Computed values

## the reaction RuCp(CO)2* → RuCp(CO)* + CO* on Ru(10-11)
harmonic transition-state theory on optB88-vdW//rev-vdW-DF2 results
remark: the same calculation in rev-vdW-DF2 missed its lab check on barriers
log10 k_fwd (s⁻¹) at 200 °C: 11.8
log10 k_fwd (s⁻¹) at 300 °C: 12.1
log10 k_fwd (s⁻¹) at 400 °C: 12.3
log10(k_rev/s⁻¹) at 300 °C, per site at unit coverages: 7.6

## dissociation of adsorbed PFO into adsorbed PO and F on Mo(110)
harmonic transition-state theory on RPBE//rev-vdW-DF2 results
log10 k_fwd (s⁻¹) at 200 °C: 5.3
log10 k_fwd (s⁻¹) at 300 °C: 6.7
log10 k_fwd (s⁻¹) at 400 °C: 7.6
log10(k_rev/s⁻¹) at 300 °C, per site at unit coverages: 1.5